1. BaMgPdGa₂ (space group Imm2, #44): r²SCAN width of the hyperbolic region 0.00 eV, mean interband ε″ (800–2500 nm) 35
2. Y₆AlSe₃S₂ (space group C2/m, #12): r²SCAN width of the hyperbolic region 0.00 eV, mean interband ε″ (800–2500 nm) 19
3. Ni₉Zn₂Sn (space group P4/mmm, #123): r²SCAN width of the hyperbolic region 0.00 eV, mean interband ε″ (800–2500 nm) 57
4. Y₈BSe₃S₄ (space group R-3m, #166): r²SCAN width of the hyperbolic region 0.00 eV, mean interband ε″ (800–2500 nm) 16
5. Y₅RhS₄ (space group I4/mmm, #139): r²SCAN width of the hyperbolic region 0.00 eV, mean interband ε″ (800–2500 nm) 23
6. La3Pd2Zn9 (space group Immm): r²SCAN width of the hyperbolic region 0.00 eV, mean interband ε″ (800–2500 nm) 54
7. LiSr₂Pt₄Ge₃ (space group P-4m2, #115): r²SCAN width of the hyperbolic region 0.00 eV, mean interband ε″ (800–2500 nm) 32
8. Sc₂AgGa₉ (space group P4/mmm, #123): r²SCAN width of the hyperbolic region 0.00 eV, mean interband ε″ (800–2500 nm) 73
9. MgHf2Zr3 (space group P4/mmm): r²SCAN width of the hyperbolic region 0.00 eV, mean interband ε″ (800–2500 nm) 45
10. ZrGa₆Al (space group Cmmm, #65): r²SCAN width of the hyperbolic region 0.00 eV, mean interband ε″ (800–2500 nm) 69
11. LaAgAl₂ (space group R-3m, #166): r²SCAN width of the hyperbolic region 0.00 eV, mean interband ε″ (800–2500 nm) 38
12. La4Zn3Si (space group P4/mmm): r²SCAN width of the hyperbolic region 0.00 eV, mean interband ε″ (800–2500 nm) 42
13. CaPt2In5 (space group Immm): r²SCAN width of the hyperbolic region 0.00 eV, mean interband ε″ (800–2500 nm) 35
14. Ga₄Al₃ (space group P6₃/m, #176): r²SCAN width of the hyperbolic region 0.00 eV, mean interband ε″ (800–2500 nm) 107
15. La₃MgAl₂ (space group P-3m1, #164): r²SCAN width of the hyperbolic region 0.00 eV, mean interband ε″ (800–2500 nm) 33
16. CaRhAs₂ (space group Cmcm, #63): r²SCAN width of the hyperbolic region 0.00 eV, mean interband ε″ (800–2500 nm) 28
17. Ni₃AlSi₂ (space group P-3m1, #164): r²SCAN width of the hyperbolic region 0.00 eV, mean interband ε″ (800–2500 nm) 15
18. LaNiAgSi2 (space group P4/nmm): r²SCAN width of the hyperbolic region 0.00 eV, mean interband ε″ (800–2500 nm) 24
19. TmNiGa₄ (space group Cmcm, #63): r²SCAN width of the hyperbolic region 0.00 eV, mean interband ε″ (800–2500 nm) 43
20. LaNiPdSnAs (space group P4/nmm, #129): r²SCAN width of the hyperbolic region 0.00 eV, mean interband ε″ (800–2500 nm) 36
21. YMg₄Au₂ (space group P4₂/mnm, #136): r²SCAN width of the hyperbolic region 0.00 eV, mean interband ε″ (800–2500 nm) 51
22. silver(II) oxide (AgO) (space group P4₂/mmc, #131): r²SCAN width of the hyperbolic region 0.01 eV, mean interband ε″ (800–2500 nm) 14
23. Au₂PbP₂ (space group Cmcm, #63): r²SCAN width of the hyperbolic region 0.00 eV, mean interband ε″ (800–2500 nm) 26
24. Sc₄Pd₃Ga₁₆ (space group P4/mmm, #123): r²SCAN width of the hyperbolic region 0.00 eV, mean interband ε″ (800–2500 nm) 41